First-principles data

formula; system; theory; remark; result
a-GeSe; reaction Ge-Ge + HCl → Ge-Cl + H-Ge of one molecule with one Ge-Ge bond, at one 2.59 Å bond picked for a low product, with the attacked Ge bonded to 2 Se and 1 Ge, and the leaving Ge to 3 Se and 1 Ge at angles of 107°, 116° and 122° to the bond, before the molecule comes; r2SCAN+rVV10; a learned potential made the glass; "partial charge of the attacked germanium from Bader analysis 0.52 e; atoms-in-molecules (AIM) net charge of the leaving germanium 0.66 e"
Ge_i in amorphous Ta4N5; relaxed from the largest voids, mean over sites; PBEsol on r2SCAN geometries; "the same calculation in r2SCAN missed its lab check; a learned potential made the glass; other atoms move most in some hops; an estimate, as the glass settled further at some sites; some hops end in hardly any well; single hops understate the barrier to diffusion"; solution energy at the transition state of the lowest-barrier hop (bulk Ge reference) 2.78 eV
Si3≡Si• dangling bond near the Al2O3/Si(001) interface; 0.9 Å into the Si from interface 1, the upper (001) face of Si against Al2O3, total charge 0, reaction: Si-H + NH3 → Si-NH2 + H2; r2SCAN+rVV10; "one path at one site in one model; an end point may not be fully relaxed; more than one step, with one saddle converged; not checked against measurements"; reverse barrier 1.51 eV
freestanding (010)-oriented Hf0.5Zr0.5O2 thin film 6 cation layers thick, cut from the ferroelectric orthorhombic Pca2_1 phase; polar axis c, Hf and Zr in alternate planes, 2×1 cell, bare, doped with 1 Sr for Hf and 1 O vacancy per 53 Å² cell, dopants in the outermost cation layer; one-shot HSE06 on r2SCAN+rVV10 orbitals and geometries; not checked against measurements; dissolution energy of rocksalt SrO with displaced host cations forming monoclinic HfO2 -1.118 eV per Sr